DFT results

NaLa(CO<sub>3</sub>)<sub>2</sub> (Pmc2<sub>1</sub>)
functional: r²SCAN
electron mass parallel to the c-axis: 5.4 mₑ
electron effective mass along [100]: 7.2 mₑ
electron effective mass along b: 38 mₑ

AcBi<sub>2</sub>O<sub>4</sub>At (P4/mmm)
functional: r²SCAN
m<sub>e</sub>* in the ab plane: 0.13 mₑ
electron mass parallel to the c-axis: 0.70 mₑ

Na<sub>3</sub>AsOS<sub>3</sub> (Cmc2<sub>1</sub>)
functional: r²SCAN
electron effective mass along b: 0.40 mₑ
electron effective mass along [100]: 0.45 mₑ
electron mass parallel to the c-axis: 1.6 mₑ

rubidium calcium yttrium chloride (RbCaYCl<sub>6</sub>) (P-31c)
functional: r²SCAN+rVV10
m<sub>e</sub>* in the ab plane: 5.4 mₑ
electron mass parallel to the c-axis: 20 mₑ

vanadium telluride (V<sub>2</sub>Te<sub>9</sub>) (C2/c)
functional: r²SCAN+rVV10
m<sub>e</sub>* (17° from [001]): 0.31 mₑ
electron effective mass along b: 1.3 mₑ
electron effective mass at 17° from the normal to the bc plane: 2.7 mₑ

KRhGeO<sub>4</sub> (Imma)
functional: r²SCAN
electron effective mass along b: 1.8 mₑ
electron mass parallel to the c-axis: 2.0 mₑ
electron effective mass along [100]: 2.6 mₑ

strontium chromium rhenium oxide (SrCrReO<sub>6</sub>) (P312)
functional: r²SCAN+U
m<sub>e</sub>* in the ab plane: 3.3 mₑ
electron mass parallel to the c-axis: 1.6 mₑ

tellurium(IV) oxide (Pnma)
functional: r²SCAN+rVV10
electron effective mass along b: 0.28 mₑ
electron effective mass along [100]: 0.38 mₑ
electron mass parallel to the c-axis: 1.1 mₑ

francium radium nickel fluoride (FrRa<sub>2</sub>Ni<sub>2</sub>F<sub>9</sub>) (R3m)
functional: r²SCAN+U
m<sub>e</sub>* in the ab plane: 8.7 mₑ

potassium lanthanum cadmium chloride (KLaCdCl<sub>6</sub>) (P-31c)
functional: r²SCAN+rVV10
m<sub>e</sub>* in the ab plane: 1.6 mₑ
electron mass parallel to the c-axis: 7.4 mₑ

potassium thallium indium bromide (K<sub>3</sub>Tl<sub>4</sub>InBr<sub>8</sub>) (R-3m)
functional: r²SCAN+rVV10
m<sub>e</sub>* in the ab plane: 0.51 mₑ
electron mass parallel to the c-axis: 0.53 mₑ

Na3Ce2TiSe6 (C2/m)
functional: r²SCAN+rVV10
electron effective mass m<sub>e</sub>* at 4° to [10−1]: 1.3 mₑ
electron effective mass m<sub>e</sub>* at 4° to [101]: 1.9 mₑ
electron effective mass along b: 2.2 mₑ

dysprosium cobalt gallium sulfide (Dy<sub>3</sub>CoGaS<sub>7</sub>) (P6<sub>3</sub>)
functional: r²SCAN
m<sub>e</sub>* in the ab plane: 23 mₑ
electron mass parallel to the c-axis: 3.0 mₑ

lithium indium rhodium oxide (Li<sub>3</sub>In<sub>3</sub>RhO<sub>8</sub>) (R-3m)
functional: r²SCAN
m<sub>e</sub>* in the ab plane: 2.0 mₑ
electron mass parallel to the c-axis: 6.4 mₑ

KNaS<sub>2</sub>O<sub>7</sub> (P-1)
functional: r²SCAN
conduction-band effective mass normal to the (001) plane: 0.50 mₑ
effective mass m<sub>n</sub>* for electrons 9° away from the a axis: 0.65 mₑ
effective electron mass at 14° to the b* axis: 0.67 mₑ

weberite-type Na<sub>2</sub>NiGaF<sub>7</sub>
functional: r²SCAN+U
electron effective mass along b: 0.55 mₑ
electron mass parallel to the c-axis: 0.58 mₑ
electron effective mass along [100]: 0.61 mₑ